## GeZr, (10-10) thin film, about 10 Å thick, with Si for the outermost Ge
rev-vdW-DF2 results
remark: doubtful
D(E) averaged from about 0.2 eV below to about 0.2 eV above EF: 0.309 states/eV per atom